When a shorted capacitor of tetragonal (P42/nmc) HfO2 (100) between Ru(0001) electrodes (8 cation planes thick, clamped to the polar phase's lattice, pseudocubic indices, fourfold axis in the plane along the polar phase's long axis, hcp Ru strained to fit the film, abrupt single-domain model) is calculated with LDA on r2SCAN+rVV10 geometries (remark: not checked against measurements; the electrode is strained by up to 6.4%; the film's middle turned polar), the total energy of the capacitor minus that of its polar-film counterpart is 65 meV per formula unit.
We ran r2SCAN+rVV10 on a shorted capacitor of tetragonal (P42/nmc) Hf0.5Zr0.5O2 (100) between RuAl(110) electrodes (8 cation planes thick, ordered alloy, clamped to the polar phase's lattice, pseudocubic indices, fourfold axis in the plane along the polar phase's long axis, CsCl-type RuAl strained to fit the film, abrupt single-domain model) (remark: not checked against measurements) and found that its total energy of the capacitor minus that of its polar-film counterpart is 58 meV per formula unit and its interface and electrostatic-field part of the energy difference from the polar capacitor is -0.05 J m-2.
When monoclinic P21/c Hf₀.₅Zr₀.₅O₂ (001) sandwiched between N-terminated TiN(111) electrodes under short-circuit conditions (8 cation planes thick, ordered alloy, clamped to the polar phase's lattice, twofold axis a along the polar phase's long axis, rock-salt TiN strained to fit the film, abrupt single-domain model) is calculated with RPBE on r2SCAN+rVV10 geometries (remark: not checked against measurements; an electrode reconstructed; an electrode reconstructed in the reference capacitor), the total energy of the capacitor minus that of its polar-film counterpart is -158 meV per formula unit and the interface and electrostatic-field part of the energy difference from the polar capacitor is -0.82 J m-2.
When a shorted capacitor of tetragonal (P42/nmc) HfO2 (100) between Ir(110) electrodes (8 cation planes thick, clamped to the polar phase's lattice, pseudocubic indices, fourfold axis in the plane along the polar phase's long axis, fcc Ir strained to fit the film, abrupt single-domain model) is calculated with r2SCAN+rVV10 (remark: not checked against measurements), the total energy of the capacitor minus that of its polar-film counterpart is 79 meV per formula unit and the interface and electrostatic-field part of the energy difference from the polar capacitor is -0.11 J m-2.